DFT results

formula & symmetry & case & method & result \\
\hline
monoclinic TiSi$_{39}$C$_{40}$ & Cm, No. 8 & - & r2SCAN & ΔE$_f$ -0.29 eV per atom \\
tetragonal La$_2$ON & P4/mmm, No. 123 & (110) facet & r2SCAN & E$_{surf}$ 0.82 J/m2 \\
rhombohedral NaSnP & R3m, No. 160 & - & r2SCAN+rVV10 & bulk modulus B 36 GPa \\
orthorhombic MgHg$_2$Se$_2$S & Cmc2$_1$, No. 36 & - & the study of doping limits (r2SCAN+rVV10, against HSE06's band edges) & E$_C$ − E$_F$ at the n-type doping limit -0.45 eV; p-type Fermi-level pinning energy above the valence-band maximum 0.22 eV \\